Relaxed structures from a DFT study of interstitial Na at the Cd core of the Frank partial of interstitial type in CdTe (F-43m)

They can include metastable forms and reference structures, such as a clean host or a free molecule. Learned potentials proposed many of the starting structures, and made any amorphous part.

The defect in the dipole's cell (Cd312NaTe312, charge -1), relaxed in r2SCAN:
625
Lattice="24.1519 -24.6526 0.0031 23.9229 24.6526 -0.1369 0 0 18.5481" pbc="T T T"
Cd 41.71 2.284 -0.112
Te 25.333 3.309 -0.054
Te 33.605 3.328 -0.081
Cd 28.061 4.218 -0.061
Te 19.895 7.142 -0.06
Te 28.11 7.08 -0.098
Cd 22.623 8.009 -0.073
Te 22.697 10.865 -0.09
Cd 25.393 11.786 -0.105
Cd 17.431 12.197 -0.07
Cd 33.299 12.352 -0.111
Te 17.393 15.031 -0.092
Te 27.94 -15.626 -0.03
Cd 30.632 -14.777 -0.025
Te 14.703 -12.492 0.004
Te 30.645 -11.963 -0.026
Te 22.656 -11.829 -0.024
Cd 33.417 -11.37 -0.026
Cd 17.273 -11.241 -0.016
Cd 25.324 -10.854 -0.03
Te 9.506 -9.46 0.012
Te 33.376 -8.521 -0.026
Te 17.368 -8.398 -0.009
Cd 12.052 -8.143 0.034
Te 25.354 -8.016 -0.031
Cd 36.158 -7.996 -0.029
Cd 19.947 -7.159 -0.025
Cd 28.06 -7.119 -0.032
Cd 6.76 -5.1 0.015
Te 36.094 -5.125 0.009
Te 19.969 -4.3 -0.022
Te 28.119 -4.27 -0.033
Cd 30.87 -3.465 -0.025
Cd 22.646 -3.307 -0.029
Te 6.704 -2.281 -0.004
Te 30.885 -0.57 -0.017
Te 22.625 -0.449 -0.034
Cd 17.061 0.32 -0.027
Cd 33.578 0.375 0.014
Cd 25.35 0.453 -0.026
Te 17.034 3.327 0.021
Cd 19.763 4.257 -0.034
Te 11.88 8.545 0.023
Cd 14.722 8.762 -0.028
Te 14.659 11.628 -0.049
Te 12.221 -5.318 0.056
Cd 11.839 5.788 0.289
Cd 37.784 1.984 0.898
Te 8.071 1.556 2.002
Te 43.071 -2.337 2.138
Cd 40.435 -1.399 2.128
Cd 13.668 -1.026 2.098
Te 40.293 1.393 2.135
Cd 45.549 2.408 2.14
Te 37.372 4.466 2.142
Cd 39.911 5.772 2.119
Te 40.227 -5.784 2.217
Cd 42.982 -5.151 2.186
Te 16.008 -4.676 2.239
Cd 8.051 -1.241 2.226
Te 35.193 -0.768 2.245
Cd 5.366 2.386 2.17
Te 12.874 4.1 2.23
Cd 32.172 4.287 2.226
Te 24.002 7.078 2.244
Te 32.138 7.192 2.21
Cd 26.717 8.004 2.221
Cd 34.58 8.708 2.199
Te 26.752 10.859 2.213
Te 18.663 11.079 2.247
Te 34.701 11.554 2.201
Cd 21.395 11.86 2.233
Cd 29.42 11.876 2.195
Te 21.421 14.7 2.212
Te 29.464 14.737 2.189
Cd 24.112 15.594 2.201
Cd 16.094 16.046 2.232
Cd 32.039 15.971 2.198
Te 24.106 18.429 2.18
Cd 26.76 19.404 2.18
Cd 24.122 23.216 2.158
Te 24.238 -23.265 2.269
Te 21.383 -19.437 2.276
Cd 24.011 -18.421 2.282
Te 16.016 -16.063 2.296
Te 31.94 -15.766 2.28
Te 23.987 -15.598 2.293
Cd 18.614 -14.906 2.297
Cd 26.643 -14.629 2.284
Te 34.709 -12.375 2.314
Te 18.667 -12.071 2.299
Te 26.661 -11.802 2.288
Cd 13.305 -11.742 2.334
Cd 21.278 -10.929 2.29
Cd 29.364 -10.921 2.287
Te 37.451 -9.084 2.282
Te 21.32 -8.082 2.289
Te 29.405 -8.087 2.284
Cd 15.951 -7.533 2.279
Cd 32.162 -7.334 2.282
Cd 23.991 -7.084 2.287
Te 8.217 -5.851 2.31
Te 32.227 -4.462 2.285
Te 24.037 -4.235 2.28
Cd 35.015 -3.712 2.304
Cd 18.566 -3.394 2.297
Cd 26.748 -3.323 2.284
Te 2.836 -2.412 2.316
Te 18.51 -0.51 2.296
Te 26.774 -0.468 2.281
Cd 29.509 0.417 2.311
Cd 21.215 0.473 2.279
Te 21.183 3.336 2.282
Te 29.476 3.288 2.252
Cd 23.926 4.222 2.267
Cd 15.664 4.586 2.263
Te 5.047 5.197 2.266
Cd 7.697 6.082 2.273
Te 15.868 7.5 2.278
Cd 18.622 8.218 2.262
Cd 13.367 12.71 2.273
Te 13.433 -8.902 2.363
Cd 10.792 -4.589 2.367
Cd 10.557 9.456 2.374
Te 10.866 -1.752 2.455
Te 38.971 -1.995 4.443
Te 44.266 1.399 4.419
Cd 41.623 2.352 4.44
Cd 11.795 5.459 4.442
Cd 44.365 -1.412 4.459
Te 4.01 1.436 4.48
Cd 8.971 2.358 4.531
Cd 35.891 4.993 4.537
Te 41.368 5.131 4.451
Te 36.008 7.874 4.479
Cd 30.752 8.106 4.535
Cd 38.513 9.273 4.488
Te 30.784 10.983 4.524
Cd 25.4 11.785 4.536
Cd 33.309 12.337 4.521
Te 25.437 14.634 4.519
Te 17.381 14.997 4.547
Cd 28.1 15.625 4.511
Cd 20.125 15.698 4.53
Te 20.127 18.521 4.501
Te 28.105 18.471 4.492
Cd 22.808 19.412 4.498
Te 22.841 22.244 4.47
Cd 25.517 -22.243 4.552
Te 25.29 -19.421 4.598
Cd 20.079 -18.513 4.604
Cd 27.93 -18.451 4.588
Te 20.021 -15.702 4.616
Te 27.938 -15.633 4.594
Cd 30.626 -14.778 4.579
Cd 22.651 -14.651 4.607
Te 14.713 -12.535 4.636
Te 30.645 -11.962 4.599
Te 22.649 -11.822 4.61
Cd 33.408 -11.329 4.624
Cd 17.263 -11.232 4.607
Cd 25.32 -10.851 4.604
Te 33.376 -8.491 4.602
Te 17.348 -8.385 4.595
Te 25.355 -8.013 4.603
Cd 36.162 -7.966 4.592
Cd 19.941 -7.178 4.607
Cd 28.062 -7.112 4.599
Cd 6.786 -5.066 4.602
Te 36.097 -5.098 4.598
Cd 38.913 -4.797 4.552
Te 19.979 -4.317 4.595
Te 28.123 -4.264 4.599
Cd 14.69 -3.931 4.629
Cd 30.873 -3.441 4.593
Cd 22.653 -3.309 4.595
Te 6.82 -2.238 4.57
Cd 4.133 -1.382 4.611
Te 30.95 -0.553 4.597
Te 22.638 -0.453 4.586
Cd 17.108 0.415 4.619
Cd 25.364 0.45 4.595
Cd 33.706 0.373 4.614
Te 25.337 3.306 4.582
Te 33.565 3.33 4.557
Te 16.987 3.367 4.581
Cd 28.065 4.218 4.568
Cd 19.744 4.258 4.59
Te 8.982 5.162 4.595
Te 19.9 7.143 4.583
Te 28.081 7.08 4.552
Cd 22.634 8.006 4.57
Te 11.863 8.302 4.626
Cd 14.672 8.724 4.581
Te 22.703 10.863 4.552
Te 14.623 11.586 4.594
Cd 17.398 12.161 4.563
Te 9.507 -9.473 4.654
Cd 12.031 -8.11 4.679
Te 12.134 -5.275 4.75
Te 14.583 -1.074 4.685
Cd 36.946 0.12 4.667
Te 11.715 1.765 4.935
Cd 11.554 -1.093 5.08
Cd 37.73 1.915 6.544
Cd 40.492 -1.352 6.717
Cd 45.528 2.377 6.734
Te 40.244 -5.809 6.845
Cd 42.994 -5.153 6.828
Te 43.104 -2.346 6.787
Te 7.676 1.399 6.799
Te 40.531 1.442 6.826
Cd 40.025 5.807 6.826
Cd 34.618 8.655 6.809
Te 34.716 11.51 6.818
Te 29.459 14.729 6.834
Cd 24.111 15.597 6.835
Cd 32.018 15.989 6.818
Te 24.115 18.433 6.813
Cd 26.772 19.413 6.805
Cd 24.12 23.237 6.779
Te 24.258 -23.242 6.877
Te 21.363 -19.46 6.931
Te 29.207 -19.405 6.916
Cd 23.989 -18.442 6.914
Te 31.925 -15.722 6.911
Te 23.976 -15.617 6.918
Cd 18.625 -14.869 6.93
Cd 26.637 -14.665 6.917
Te 34.711 -12.414 6.92
Te 18.659 -12.04 6.933
Te 26.635 -11.837 6.921
Cd 29.337 -10.981 6.92
Cd 21.279 -10.92 6.929
Te 37.438 -9.075 6.913
Te 21.316 -8.075 6.928
Te 29.345 -8.149 6.92
Cd 15.98 -7.601 6.942
Cd 32.094 -7.431 6.924
Cd 23.99 -7.08 6.92
Te 8.158 -5.835 6.949
Te 16.092 -4.75 6.928
Te 32.098 -4.578 6.921
Te 24.028 -4.232 6.918
Cd 18.61 -3.382 6.911
Cd 26.741 -3.324 6.914
Te 2.843 -2.398 6.91
Te 18.55 -0.505 6.912
Te 26.772 -0.47 6.911
Cd 29.52 0.403 6.901
Cd 21.24 0.477 6.899
Cd 5.072 2.44 6.878
Te 21.175 3.34 6.906
Te 29.458 3.277 6.888
Cd 23.917 4.223 6.894
Cd 32.147 4.276 6.87
Te 37.415 4.661 6.897
Cd 7.72 6.141 6.903
Te 24.011 7.077 6.89
Te 32.148 7.18 6.852
Te 15.843 7.486 6.914
Cd 26.728 8 6.889
Cd 18.614 8.219 6.898
Cd 10.56 9.397 6.915
Te 26.752 10.855 6.859
Te 18.654 11.079 6.887
Cd 21.388 11.861 6.867
Cd 29.419 11.868 6.852
Cd 13.358 12.721 6.911
Te 21.418 14.703 6.851
Cd 16.087 16.023 6.865
Te 16.033 -16.032 6.955
Cd 13.311 -11.77 6.953
Te 13.446 -8.933 6.969
Cd 34.899 -4.011 6.967
Cd 8.071 -1.412 6.953
Te 34.648 -1.107 7.027
Cd 15.925 4.54 6.972
Cd 10.691 -4.513 7.08
Te 12.992 4.709 7.097
Te 10.746 -1.743 7.597
Te 12.017 2.125 7.647
Cd 36.894 -0.14 8.472
Te 14.542 -0.903 8.82
Cd 9.228 2.517 8.802
Te 38.978 -2.035 9.008
Cd 38.892 -4.837 9.142
Cd 44.368 -1.421 9.122
Te 44.361 1.391 9.1
Cd 38.514 9.297 9.145
Cd 33.295 12.349 9.103
Cd 28.088 15.621 9.149
Te 28.077 18.461 9.134
Cd 22.822 19.419 9.132
Te 22.856 22.249 9.104
Cd 25.44 -22.235 9.232
Te 25.282 -19.413 9.233
Cd 27.922 -18.446 9.236
Te 20.03 -15.707 9.237
Te 27.937 -15.63 9.242
Cd 30.63 -14.784 9.247
Cd 22.661 -14.662 9.238
Te 30.642 -11.971 9.242
Te 22.65 -11.832 9.242
Cd 33.415 -11.38 9.244
Cd 25.318 -10.861 9.24
Te 33.37 -8.533 9.234
Te 25.342 -8.024 9.239
Cd 36.152 -7.998 9.247
Cd 19.943 -7.164 9.248
Cd 28.049 -7.132 9.241
Te 19.964 -4.305 9.248
Te 28.095 -4.285 9.236
Cd 14.668 -3.745 9.153
Cd 30.841 -3.468 9.24
Cd 22.641 -3.312 9.235
Te 22.618 -0.454 9.228
Cd 17.063 0.318 9.24
Cd 25.343 0.447 9.215
Te 3.923 1.423 9.222
Cd 41.729 2.292 9.21
Te 25.323 3.303 9.215
Te 33.554 3.261 9.172
Cd 28.048 4.213 9.198
Cd 19.764 4.255 9.237
Cd 35.781 5.095 9.193
Te 41.367 5.086 9.182
Te 9.064 5.256 9.213
Te 19.895 7.14 9.215
Te 28.124 7.076 9.208
Te 35.977 7.946 9.179
Cd 22.624 8.007 9.202
Cd 30.823 8.071 9.21
Cd 14.722 8.761 9.244
Te 22.696 10.862 9.187
Te 30.796 10.956 9.171
Te 14.659 11.627 9.223
Cd 25.391 11.785 9.175
Cd 17.429 12.201 9.209
Te 25.427 14.631 9.156
Te 17.39 15.035 9.196
Cd 20.136 15.721 9.17
Te 20.134 18.544 9.155
Cd 20.059 -18.517 9.261
Te 14.7 -12.514 9.288
Cd 17.266 -11.251 9.268
Te 9.506 -9.463 9.259
Te 17.364 -8.406 9.265
Cd 12.052 -8.146 9.283
Te 12.222 -5.32 9.316
Cd 6.76 -5.098 9.285
Te 36.085 -5.133 9.299
Te 6.704 -2.28 9.271
Cd 4.04 -1.396 9.257
Te 30.821 -0.581 9.275
Te 17.035 3.325 9.293
Te 11.879 8.545 9.296
Cd 33.557 0.251 9.382
Cd 11.838 5.788 9.562
Cd 37.708 2.05 9.893
Cd 40.365 -1.312 11.347
Te 8.074 1.555 11.276
Te 42.997 -2.307 11.414
Cd 13.677 -1.023 11.368
Te 40.183 1.459 11.381
Cd 5.37 2.387 11.443
Cd 45.547 2.401 11.433
Te 34.682 11.646 11.449
Cd 24.117 23.216 11.431
Cd 15.951 -7.518 11.547
Cd 32.146 -7.38 11.546
Te 40.204 -5.753 11.5
Cd 42.961 -5.124 11.46
Te 16.006 -4.664 11.51
Te 32.178 -4.513 11.547
Cd 26.72 -3.35 11.55
Cd 8.056 -1.242 11.499
Cd 21.216 0.472 11.546
Te 29.415 3.252 11.534
Te 12.874 4.101 11.504
Cd 23.924 4.22 11.54
Cd 32.116 4.15 11.473
Te 37.266 4.371 11.538
Cd 15.664 4.585 11.536
Te 5.05 5.198 11.537
Cd 39.825 5.723 11.475
Cd 7.699 6.082 11.545
Te 24 7.075 11.521
Te 32.259 7.118 11.536
Cd 26.712 8.004 11.508
Cd 18.619 8.218 11.534
Cd 34.695 8.822 11.543
Te 26.756 10.859 11.491
Te 18.663 11.08 11.523
Cd 21.393 11.863 11.507
Cd 29.423 11.881 11.483
Cd 13.368 12.706 11.546
Te 21.421 14.703 11.486
Te 29.469 14.739 11.464
Cd 24.112 15.598 11.476
Cd 32.046 15.969 11.452
Cd 16.087 16.072 11.512
Te 24.108 18.433 11.456
Cd 26.763 19.407 11.455
Te 24.239 -23.265 11.553
Te 21.397 -19.441 11.569
Cd 24.022 -18.423 11.561
Te 16.032 -16.092 11.579
Te 31.939 -15.766 11.554
Te 23.981 -15.601 11.562
Cd 18.621 -14.923 11.556
Cd 26.639 -14.639 11.556
Te 34.708 -12.376 11.587
Te 18.671 -12.082 11.573
Te 26.651 -11.813 11.559
Cd 13.304 -11.705 11.596
Cd 21.278 -10.938 11.559
Cd 29.356 -10.944 11.557
Te 37.45 -9.09 11.554
Te 13.428 -8.868 11.626
Te 21.311 -8.091 11.563
Te 29.386 -8.112 11.555
Cd 23.98 -7.099 11.557
Te 8.224 -5.851 11.574
Cd 10.799 -4.587 11.631
Te 24.011 -4.251 11.553
Cd 34.949 -3.736 11.577
Cd 18.567 -3.389 11.567
Te 2.833 -2.409 11.592
Te 35.111 -0.837 11.614
Te 18.51 -0.506 11.566
Te 26.697 -0.495 11.554
Cd 29.413 0.377 11.564
Te 21.182 3.335 11.555
Te 15.866 7.5 11.55
Cd 10.557 9.455 11.648
Te 10.873 -1.749 11.722
Na 34.854 5.618 13.346
Cd 41.582 2.346 13.647
Te 38.97 -1.944 13.744
Cd 44.345 -1.405 13.711
Cd 33.426 0.065 13.74
Te 44.232 1.404 13.702
Cd 11.796 5.46 13.717
Te 22.822 22.249 13.738
Cd 25.527 -22.242 13.829
Cd 38.871 -4.771 13.827
Te 6.828 -2.243 13.842
Te 4.018 1.435 13.755
Cd 8.972 2.359 13.805
Cd 36.45 2.695 13.828
Te 33.437 2.988 13.825
Te 41.364 5.124 13.75
Te 28.102 7.082 13.825
Cd 22.625 8.008 13.841
Cd 30.792 8.073 13.805
Te 36.215 8.137 13.779
Cd 38.674 9.483 13.772
Te 22.703 10.864 13.823
Te 30.798 10.96 13.793
Cd 25.398 11.791 13.808
Cd 17.396 12.168 13.835
Cd 33.296 12.368 13.796
Te 25.442 14.638 13.791
Te 17.38 15.007 13.817
Cd 28.105 15.634 13.783
Cd 20.123 15.708 13.8
Te 20.12 18.533 13.766
Te 28.113 18.477 13.764
Cd 22.804 19.417 13.769
Te 25.305 -19.42 13.874
Cd 20.074 -18.507 13.878
Cd 27.943 -18.45 13.864
Te 20.019 -15.701 13.889
Te 27.937 -15.632 13.869
Cd 30.625 -14.78 13.855
Cd 22.65 -14.659 13.88
Te 14.753 -12.377 13.914
Te 30.643 -11.965 13.875
Te 22.641 -11.831 13.885
Cd 33.407 -11.338 13.9
Cd 17.329 -11.165 13.884
Cd 25.312 -10.873 13.88
Te 9.501 -9.444 13.925
Te 33.372 -8.5 13.877
Te 17.361 -8.334 13.87
Te 25.329 -8.038 13.879
Cd 36.158 -7.985 13.864
Cd 19.959 -7.156 13.884
Cd 28.036 -7.168 13.875
Cd 6.8 -5.074 13.875
Te 36.076 -5.114 13.857
Te 19.978 -4.302 13.871
Te 28.056 -4.325 13.875
Cd 14.692 -3.921 13.903
Cd 30.804 -3.574 13.864
Cd 22.653 -3.306 13.873
Cd 4.142 -1.384 13.881
Te 30.727 -0.696 13.888
Te 22.621 -0.452 13.866
Cd 17.112 0.417 13.893
Cd 25.34 0.451 13.883
Te 25.328 3.306 13.863
Te 16.987 3.368 13.855
Cd 28.049 4.224 13.86
Cd 19.745 4.256 13.864
Te 8.982 5.163 13.87
Te 19.894 7.141 13.855
Te 11.863 8.303 13.902
Cd 14.673 8.724 13.855
Te 14.624 11.586 13.869
Cd 12.029 -8.093 13.951
Te 12.134 -5.258 14.022
Te 14.585 -1.065 13.957
Cd 36.928 -0.008 14.146
Te 11.715 1.765 14.208
Cd 11.553 -1.094 14.35
Te 37.218 4.735 15.909
Cd 40.506 -1.356 16.03
Cd 45.527 2.382 16
Cd 34.675 8.749 16.022
Cd 24.122 23.239 16.038
Te 24.256 -23.24 16.146
Te 40.237 -5.788 16.104
Cd 42.992 -5.152 16.098
Te 43.111 -2.341 16.059
Te 7.68 1.397 16.073
Te 40.474 1.442 16.057
Cd 39.872 5.762 16.053
Te 32.232 7.143 16.088
Cd 26.714 8.006 16.143
Te 26.754 10.86 16.126
Te 34.692 11.597 16.112
Cd 21.389 11.862 16.138
Cd 29.423 11.877 16.107
Te 21.421 14.704 16.116
Te 29.463 14.735 16.103
Cd 24.114 15.599 16.105
Cd 16.089 16.038 16.132
Cd 32.028 15.986 16.109
Te 24.118 18.436 16.08
Cd 26.775 19.415 16.076
Te 21.38 -19.456 16.192
Te 29.213 -19.404 16.195
Cd 24.004 -18.436 16.186
Te 16.062 -16.054 16.236
Te 31.926 -15.719 16.188
Te 23.977 -15.612 16.196
Cd 18.641 -14.881 16.222
Cd 26.64 -14.661 16.194
Te 34.713 -12.411 16.199
Te 18.674 -12.046 16.211
Te 26.64 -11.834 16.199
Cd 13.295 -11.728 16.237
Cd 29.343 -10.978 16.198
Cd 21.288 -10.922 16.21
Te 37.443 -9.073 16.186
Te 21.318 -8.076 16.206
Te 29.358 -8.145 16.198
Cd 15.978 -7.584 16.222
Cd 32.111 -7.428 16.206
Cd 23.99 -7.083 16.201
Te 8.164 -5.836 16.231
Te 16.09 -4.734 16.206
Te 32.122 -4.571 16.199
Te 24.021 -4.235 16.198
Cd 34.922 -3.993 16.22
Cd 18.61 -3.374 16.192
Cd 26.734 -3.333 16.202
Te 2.844 -2.396 16.177
Cd 8.075 -1.415 16.227
Te 34.812 -1.074 16.192
Te 18.548 -0.498 16.192
Te 26.741 -0.478 16.202
Cd 29.472 0.408 16.227
Cd 21.239 0.48 16.187
Cd 5.078 2.442 16.153
Te 21.174 3.342 16.185
Te 29.461 3.274 16.166
Cd 23.916 4.225 16.179
Cd 32.173 4.209 16.155
Cd 15.925 4.54 16.246
Cd 7.725 6.143 16.18
Te 24.002 7.079 16.158
Te 15.842 7.486 16.189
Cd 18.612 8.219 16.171
Cd 10.562 9.401 16.19
Te 18.655 11.079 16.156
Cd 13.361 12.721 16.187
Te 13.439 -8.893 16.252
Cd 10.695 -4.512 16.362
Cd 37.725 1.973 16.442
Te 12.992 4.709 16.371
Te 10.751 -1.74 16.871
Te 12.018 2.124 16.921
Te 14.54 -0.902 18.101
Cd 36.823 -0.254 18.11
Cd 9.229 2.517 18.076
Te 39.019 -2.048 18.322
Cd 38.9 -4.859 18.427
Cd 14.667 -3.744 18.438
Cd 44.396 -1.415 18.385
Te 44.349 1.394 18.359
Te 41.357 5.075 18.359
Cd 35.885 5.152 18.384
Te 35.98 8 18.409
Cd 30.802 8.083 18.401
Cd 38.517 9.325 18.389
Te 30.793 10.966 18.424
Te 25.427 14.633 18.428
Cd 28.09 15.62 18.42
Cd 20.141 15.713 18.438
Te 20.14 18.535 18.415
Te 28.076 18.461 18.407
Cd 22.826 19.417 18.401
Te 22.876 22.247 18.37
Cd 25.443 -22.233 18.5
Te 25.285 -19.411 18.509
Cd 20.05 -18.52 18.504
Cd 27.924 -18.442 18.513
Te 20.034 -15.709 18.534
Cd 22.664 -14.66 18.52
Cd 4.039 -1.397 18.528
Te 3.925 1.422 18.494
Te 9.065 5.255 18.49
